Computed values

Compound, Symmetry, Case, Theory, Remark, N_unpaired (q = +1), N_unpaired (q = 0)
LiAl(NH2)4, "P21/c, No. 14", "vacant N site, on the 4e position, fractional coordinates 0.21, 0.54, 0.23", r²SCAN+rVV10 with HSE06 band edges, further charges may be stable, 0.00, 1